Calculations on orthorhombic Cd₂YAg [Imm2, No. 44] with LDA yield an average DOS within approximately ±0.4 eV of the Fermi level of 0.438 states/eV per atom.
Calculations on In substituting for Si in SrPt3Si2 [P6/mmm] (1 in 12) with SOGGA yield an average DOS within approximately ±0.4 eV of the Fermi level of 0.484 states/eV per atom.